* Te-doped polar orthorhombic Hf$_{0.5}$Zr$_{0.5}$O$_{2}$ (Pca2₁) with Te on 3.12% of cation sites, 0 GPa, Zr$_{16}$Hf$_{15}$TeO$_{64}$ quasirandom supercell, single configuration, single domain, 1-axis on the long axis, 3-axis on the polarization vector as defined from cubic fluorite: r2SCAN+rVV10 (remark: not checked against measurements) piezoelectric modulus e$_{33}$ -1.33 C/m², piezoelectric modulus e$_{31}$ -1.60 C/m², piezoelectric modulus e$_{32}$ -1.51 C/m², piezoelectric modulus e$_{15}$ -0.25 C/m², piezoelectric modulus e$_{24}$ 0.67 C/m²
* amorphous mixed oxide of indium, gallium and zinc in the atomic proportions 1:1:2, Ga atom (with a share of the trapped electrons; neighbours O at 1.84, 1.86 and 1.90 Å; nearest metal Zn at 2.55 Å; 1.73 Å from the defect) at an O vacancy (charge 0; the missing O was bonded to 1 In, 1 Ga and 2 Zn; nearest metals Ga at 1.7 Å, Zn at 1.7 Å, In at 1.8 Å, Zn at 2.3 Å and In at 3.4 Å): HSE06 ΔSCF on r2SCAN geometries (remark: not checked against measurements; a learned potential made the glass) core-electron binding energy shift ΔCEBE of Ga 2p from the Ga mean in the defect-free film -0.62 eV
* gas-phase dissociative ionization e⁻ + VCl3(OEt) → VCl2(OEt)⁺ + Cl + 2 e⁻: ωB97M-V//ωB97X-D3(BJ) (remark: not checked against measurements) thermochemical threshold at 0 K 11.55 eV
* reaction Ru(CH2CHCH2)2(cod)* + O* → Ru(cyclo[CCH2CH2CHCHCH2CH2CH])(CH2CHCH2)2* + OH* on Ru(0001), cod: 1,5-cyclooctadiene: rev-vdW-DF2 length of the breaking C-H bond in the transition state 1.36 Å, forming H-O bond distance at the TS 1.33 Å, magnitude of the imaginary frequency at the transition state in the rigid-slab approximation 1299 cm^-1, net Bader charge of the adsorbate at the transition state -0.83 e, zero-point energy correction to the forward activation energy -0.17 eV
* gaseous NbF4, 10 Pa in 100 Pa of N2: unimolecular rate theory on ωB97M-V//PBE0-D3(BJ) (remark: this method missed its lab check on main-group rates; a ground state's spin is unsure) log₁₀ k$_{uni}$,tot (s⁻¹), upper bound for one-step decomposition at T = 100 °C -59.8, log₁₀ k$_{uni}$,tot (s⁻¹), upper bound for one-step decomposition at T = 200 °C -43.6, log₁₀ k$_{uni}$,tot (s⁻¹), upper bound for one-step decomposition at T = 300 °C -33.2, log₁₀ k$_{uni}$,tot (s⁻¹), upper bound for one-step decomposition at T = 400 °C -26.0
* zinc-blende GaAs, vacancy-O pair (V$_\text{Ga}$–O$_\text{As}$), net charge -1, electron spin 1/2, roughly Cs local symmetry: PBEsol on HSE06 geometries integrated spin density summed over all As sites 0.81 electrons, integrated spin density summed over all Ga sites 0.19 electrons, integrated spin density summed over all O sites 0.00 electrons
* c-Si, In-B pair (In$_\text{Si}$–B$_\text{Si}$), charge -1, spin 1/2, about C3v symmetry, nucleus: Si with 4 Si at 2.36 Å, 5.69 Å from the atom with the most spin, mean of 3 alike: PBEsol on HSE06 geometries (remark: the isotropic part lacks core polarization) ²⁹Si a$_{iso}$ -5.90 MHz, axial component b of the ²⁹Si hyperfine tensor (A∥ = a + 2b) -1.60 MHz
* gas-phase dissociative ionization e⁻ + CH2(SiMe3)2 → (CH3)3SiCH2Si(CH2)(CH3)2 + H⁺ + 2 e⁻, parent molecule: bis(trimethylsilyl)methane: B2GP-PLYP-D3(BJ)//ωB97X-D3(BJ) (remark: not checked against measurements) thermochemical threshold at 0 K 17.79 eV
* polar o-Hf$_{0.5}$Zr$_{0.5}$O$_{2}$ co-doped on the cation sublattice with Sc (6.25%) and W (3.12%), 0 GPa, Zr$_{15}$Hf$_{14}$Sc$_{2}$WO$_{64}$ quasirandom supercell, single configuration, single domain, 1-axis on the long axis, 3-axis on the polarization vector as defined from cubic fluorite: LDA (remark: not checked against measurements) stiffness coefficient C44 89 GPa, stiffness coefficient C55 94 GPa, stiffness coefficient C66 133 GPa
* 4H-SiC in P63mc, interstitial Rh, net spin 2 μB at charge +1 and 1 μB at charge 0, in a metastable form at charge 0: HISS (remark: the spin is unsure; such values missed their lab check) vertical optical emission energy, conduction band to defect, charge +1 before capture 0.54 eV, vertical photoionisation energy for electron release from charge state 0 2.87 eV, vertical emission energy for radiative capture of a hole by the defect in charge state 0 0.81 eV, E$_{opt}$ (vertical), hole photoionization to the valence band from charge +1 3.14 eV
* CH$_{3}$CH* → CH$_{3}$C* + H* on the Si-terminated TaSi$_{2}$(10$\bar{1}$2) surface: RPBE//rev-vdW-DF2 E$_{a}$ from the adsorbed reactant 0.60 eV
* gaseous Hf(NH2), name: amidohafnium: binary-encounter-Bethe (BEB) theory on Hartree-Fock orbitals with an ωB97M-V threshold (remark: not checked against measurements; its ionization threshold is unsure; Hartree-Fock's electronic state may differ from DFT's) electron-impact TICS at 50 eV 9.12 Å², electron-impact TICS at 70 eV 8.91 Å², electron-impact TICS at 100 eV 8.22 Å², electron-impact TICS at 200 eV 6.15 Å², electron-impact TICS at 500 eV 3.50 Å², electron-impact TICS at 1000 eV 2.10 Å²